DFT results

zinc telluride (space group No. 186), -2% equibiaxial strain in (0001) by PET-MAD-S 1.6+D3(BJ) (machine-learned potential) => ΔE vs. the undeformed cell 7.704 meV/atom, mean in-plane stress (negative in compression) -2.235 GPa
AlTiNbO6 (space group No. 102), uniaxial strain ε = +1% along [110] by DFT (PBEsol) => ΔE vs. the undeformed cell 1.131 meV/atom, stress along the uniaxial loading direction (positive for tension) 3.911 GPa
ZrPtS4 (space group No. 10), uniaxial strain ε = +1.5% along [010] by PET-MAD-S 1.6+D3(BJ) (machine-learned potential) => ΔE vs. the undeformed cell 2.157 meV/atom, stress along the uniaxial loading direction (positive for tension) 2.218 GPa
WMoGe2Si2 (space group No. 38), +3% biaxial strain parallel to (001), zero out-of-plane strain by PET-OMAD-S (machine-learned potential) => ΔE vs. the undeformed cell 34.21 meV/atom, mean in-plane stress (negative in compression) 12.13 GPa
IGZO (space group No. 160), +2% biaxial strain parallel to (0001), zero out-of-plane strain by MACE-MPA-0 (machine-learned potential) => ΔE vs. the undeformed cell 9.940 meV/atom, mean in-plane stress (negative in compression) 6.247 GPa
LiNbO3-type zinc metagermanate, +2% equibiaxial strain in (0001) by PBE+D3 => ΔE vs. the undeformed cell 10.20 meV/atom, mean in-plane stress (negative in compression) 7.950 GPa
Zr3N (space group No. 167), -2.25% biaxial strain parallel to (0001), zero out-of-plane strain by PBE+rVV10L (remark: doubtful: it includes the strain energy of another functional's geometry) => ΔE vs. the undeformed cell 37.18 meV/atom
Ga3AlN4 (space group No. 215), -0.8% equibiaxial strain in (001) by GFN1-xTB (tight binding) => ΔE vs. the undeformed cell 0.757 meV/atom, mean in-plane stress (negative in compression) -1.203 GPa
SnGe4Si (space group No. 44), -2% equibiaxial strain in (001) by SevenNet-l3i5 (machine-learned potential) => ΔE vs. the undeformed cell 6.060 meV/atom, mean in-plane stress (negative in compression) -1.994 GPa
CSi2N4 (space group No. 11), under uniaxial strain of +2% in the [010] direction, other dimensions fixed by GFN1-xTB (tight binding) => ΔE vs. the undeformed cell 4.855 meV/atom, stress along the uniaxial loading direction (positive for tension) 8.128 GPa
C15 TaV2 (space group Fd-3m), +0.75% uniaxial strain along [001] by PET-MAD-S 1.6 (machine-learned potential) => ΔE vs. the undeformed cell 0.552 meV/atom, stress along the uniaxial loading direction (positive for tension) 1.663 GPa
SnSi2 (space group No. 119), +1.6% equibiaxial strain in (110) by DFT (PBEsol) => ΔE vs. the undeformed cell 4.507 meV/atom, mean in-plane stress (negative in compression) 1.821 GPa
CaGaN (space group No. 129), -0.8% equibiaxial strain in (001) by PET-OMAD-S (machine-learned potential) => ΔE vs. the undeformed cell 1.129 meV/atom, mean in-plane stress (negative in compression) -1.480 GPa
h-boron nitride, -0.5% equibiaxial strain in (0001) by r²SCAN+rVV10 => ΔE vs. the undeformed cell 1.722 meV/atom, mean in-plane stress (negative in compression) -5.803 GPa
HfZrCN (space group R3m), +1% biaxial strain in the (0001) plane by PET-OMAD-S (machine-learned potential) => ΔE vs. the undeformed cell 3.322 meV/atom, mean in-plane stress (negative in compression) 4.389 GPa
In2Al2NAs3 (space group No. 6), uniaxial strain ε = -1.2% along [100] by SevenNet-0 (machine-learned potential) => ΔE vs. the undeformed cell 0.323 meV/atom, stress along the uniaxial loading direction (positive for tension) -0.398 GPa